DFT results

rhombohedral CaMg2Bi2 (R-3m) was studied in HSE06+D3, where its magnetic moment per atom equals 0.00 Bohr magnetons per atom.
Within r²SCAN, CaPt3O6 (Cmmm) (temperature: 300, grain: 1000) is found to have a lattice thermal conductivity along the c axis at room temperature (BTE, r2SCAN) of 50.34 W/m-K.
orthorhombic HgAs2 (Pna21) (temperature: 600, bands: hse06, carriers: electrons, doping: 19) was studied in strained cells' levels (r2SCAN, without spin-orbit coupling), where its electron deformation potential equals 4.0 eV.
Within r²SCAN, trigonal ZnBe5Te6 (P3m1) is found to have a magnetic moment per atom of 0.00 Bohr magnetons per atom.
Within r2SCAN+U, V3Si2O8 (Pc) is found to have a crystal density of 4.25 g/cm³ and a ΔE vs. competing phases of 26 meV per atom.
Within r²SCAN, Al2SnO5 (Pbam) is found to have an atomic volume of 12.3 Å^3/atom.
orthorhombic YGaN2 (Pbca) was studied in r²SCAN, where its magnetic moment per atom equals 0.00 Bohr magnetons per atom.
Within G0W0 from r2SCAN, with spin-orbit coupling where it matters, at 300 K, Ra4ZrTi2SnO12 (P63mc) is found to have a p-type DOS effective mass md* at the G₀W₀ level of 3.87 m0.
Np3O8 (Pm) was studied in r²SCAN, where its maximum on-site magnetic moment equals 1.85 μ_B, its magnetization equals 0.00 T and its magnetic energy difference ΔE = E_other − EFM (lowest-energy other order) equals -17 meV per magnetic atom.
Within r²SCAN, hexagonal NiPd2GaTe2 (P63/mmc) is found to have a r2SCAN resistivity of a square wire of width 8 nm at room temperature of 33.2 μΩ-cm.
Within r²SCAN, orthorhombic Sc3ZnAl7Ge (Pmmm) is found to have a crystal density of 3.78 g/cm³, a ΔE vs. competing phases of 22 meV per atom, a cohesive energy of 4.01 eV per atom and a density of states at the Fermi level of 0.33 per eV per atom.
triclinic Be12GeB6 (P1) was studied in r2SCAN, for the best-conducting or the mean polarisation, where its energy ħω_pl of the lowest plasma resonance (highest-conductivity or mean polarisation) equals 2.20 eV.
Cs2MgSnTe4 (C2/c) was studied in r2SCAN+rVV10, where its atomic volume equals 42.6 Å^3/atom.
Within Boltzmann equation in PET-MAD, on a structure that the potential relaxed and DFT didn't, tetragonal cadmium tin diphosphide (P-4m2) (temperature: 300, grain: 20) is found to have a relative weight of the Wigner coherence term in κ_lat at room temperature (BTE with an ML interatomic potential) of 0.12 %, a Γ_4ph/Γ_total of heat-carrying modes (300 K, BTE, ML potential) of 19.9 %, a MLIP-BTE mean free path Λ50 at 50% thermal conductivity accumulation at room temperature of 214.8 nm, a MLIP lattice thermal conductivity in the a direction at room temperature from the phonon BTE of 21.04 W/m-K, a lattice thermal conductivity along the b axis at room temperature from the Boltzmann transport equation with a machine-learning potential of 21.04 W/m-K and a c-axis κ_lat at room temperature from Boltzmann transport with a machine-learned force field of 19.71 W/m-K. Measurements on CdSnP2 (chalcopyrite, I-42d) find a thermal conductivity of 14 W/(m K) (300 K).
cubic IrSbTe (P213) (temperature: 300) was studied in r²SCAN, where its phonon thermal conductivity κph in the direction where it is highest, from the Boltzmann equation with r2SCAN at room temperature equals 17.75 W/m-K, its r2SCAN-BTE orientationally averaged lattice thermal conductivity at room temperature in the isotopically pure limit equals 18.50 W/m-K, its Γ_4ph/Γ_total of heat-carrying phonons at room temperature (r2SCAN, BTE) equals 4.2 %, its phonon MFP at 50% of cumulative κL at room temperature from the Boltzmann transport equation with r2SCAN equals 74.6 nm, its κ_lat along the a axis at room temperature from the phonon Boltzmann equation in r2SCAN equals 17.75 W/m-K and its component of the lattice thermal conductivity tensor along b at room temperature (DFT-r2SCAN, BTE) equals 17.75 W/m-K.
the (110) monoclinic Cs3BiTe3 surface (C2/c) was studied in r2SCAN+rVV10, where its surface energy per unit area equals 0.18 J/m2.
monoclinic Ga2Si2O7 (C2/c) (temperature: 300) was studied in Boltzmann equation in r2SCAN, where its average lattice thermal conductivity at room temperature from the Boltzmann transport equation with r2SCAN equals 12.40 W/m-K, its mean relative spectral width of the phonon modes at room temperature from Boltzmann transport theory at the r²SCAN level equals 1.24 % and its relative coherence contribution to the lattice thermal conductivity at room temperature (BTE, r2SCAN) equals 3.12 %.
Within r2SCAN+rVV10, the (100) monoclinic ordered SiTe0.5Se1.5 surface (C2) is found to have a surface energy per unit area of 0.44 J/m2.
Within r2SCAN+rVV10, monoclinic HfSeS (P21/m) is found to have a bulk modulus K of 35 GPa.
Within r²SCAN, LaScTe3 (Pnma) is found to have an E_f of -1.67 eV per atom.
MgZnSc3SbS8 (Pmm2) was studied in HSE06, where its calculated bandgap energy equals 1.24 eV.
Within HSE06, on the structure from r2SCAN+rVV10, monoclinic Li3Ti4NiPt3In3Sn (Cm) is found to have an electronic contribution to the relative permittivity at the HSE06 level of 19.63.
Within HSE06, monoclinic Cs2Hg3SiTe6 (C2/c) is found to have a calculated bandgap energy of 1.60 eV.
hexagonal NiSe (P63/mmc) was studied in r²SCAN, where its calculated minimum direct energy gap equals 0.55 eV.
hexagonal Ti2NbO3 (P-62m) was studied in r2SCAN+U, where its crystal density equals 5.97 g/cm³, its ΔE vs. competing phases equals 183 meV per atom and its density of states at the Fermi level equals 0.41 per eV per atom.
cubic LaCuZn12 (Fm-3c) was studied in r²SCAN, where its E_f equals -0.28 eV per atom.
scheelite-type silver(I) perrhenate was studied in r2SCAN+rVV10, where its calculated bandgap energy equals 2.28 eV.
Within Boltzmann equation in the hybrid HSE06, with Ga's mass set to 192, BaGa2SnO6 (C2/m) (temperature: 300, mass of: Ga, mass: 192.0) is found to have a wave-like tunneling fraction of κL at room temperature from the HSE06 Boltzmann transport equation with one element's atomic mass altered of 5.32 %, a 4ph share of the total scattering rate of heat-carrying phonons at room temperature (HSE06 phonon BTE, mass substitution on one element) of 5.9 %, a MFP above which phonons carry half of the heat at room temperature (HSE06 Boltzmann transport, mass of one element altered) of 24.9 nm, an a-axis phonon thermal conductivity κph at room temperature from HSE06 Boltzmann transport with one element's mass artificially changed of 6.71 W/m-K, a HSE06 phonon thermal conductivity in the b direction at room temperature from Boltzmann transport theory with one element's mass artificially altered of 5.72 W/m-K and a lattice thermal conductivity along the c axis at room temperature (BTE, HSE06) with the atomic mass of one element altered of 3.42 W/m-K.
Within r2SCAN+rVV10, KTaSeS (P63mc) is found to have an atomic volume of 20.9 Å^3/atom.
rhombohedral PuWO6 (R-3) was studied in r2SCAN+U (remark: without LO-TO splitting), where its highest optical phonon frequency at Γ equals 912 1/cm.
Ta6O (Fddd) was studied in r2SCAN, intrinsic part, bands filled at 300 K, where its r²SCAN intrinsic SHC for a spin current polarized along its flow direction equals 108 ħ/e S/cm and its σSH (r2SCAN) equals -652 ħ/e S/cm.
trigonal RuPt2P6 (P-31m) was studied in r²SCAN, where its E_f equals -0.44 eV per atom.